Formula, System, Theory, Remark, "O 1s binding energy shift in the initial-state approximation, relative to the O mean in the pristine film [eV]", "O 1s BE shift (initial state only, same atom, defective minus pristine) [eV]"
low-density a-InGaZnO4 model with ρ = 4.75 g·cm⁻³, "O atom (bonded to 2 In and 1 Ga; 3.81 Å from the defect) at interstitial H (charge -1; as H on metal; nearest metals In at 1.7 Å, Ga at 2.8 Å, Ga at 3.5 Å and Zn at 3.7 Å)", r2SCAN, "not checked against measurements; a learned potential made the glass; usually not the lowest form at this charge; without the cell's charged background, about 0.2 eV higher per unit of positive charge; with the core hole its sign may differ", -0.72, -0.41